- CN₂OSe₂ [P2₁2₁2₁, No. 19], under 4 GPa: sX-LDA calculated Eg 0.9 eV
- Lu₆Se₅ [C2/m, No. 12], biaxially strained by +0.8% in the (001) plane: HSE06 calculated Eg 0.0 eV
- Nb₃MoCo₂Cu₂ [P4mm, No. 99]: SevenNet-l3i5 (machine-learned potential) volume per atom 14 Å³/atom
- WRu4Ag3 [I4/mmm]: PBEsol (remark: without LO-TO splitting) maximum zone-center phonon frequency (no LO-TO splitting) 231 cm-1
- RbLiAgF6 [P-31c]: r²SCAN (remark: doubtful: the average over energy may be far from the value at the Fermi level itself, and can even change the other way) electronic DOS in a window of about ±0.4 eV centered on the Fermi energy 0.605 states/eV per atom
- tellurium tetraiodide (TeI₄) [I4₁/amd, No. 141], biaxially strained by +1.2% in the (001) plane: rev-vdW-DF2 volume per atom 42 Å³/atom
- C₅H₅ClIN [P2₁/m, No. 11]: r²SCAN+D4 hole conductivity effective mass (directional harmonic mean) 3.409 m_e
- Pb₂HgO₂Cl₂ [C2/m, No. 12], biaxially strained by +1.2% in the (010) plane: rev-vdW-DF2 volume per atom 22 Å³/atom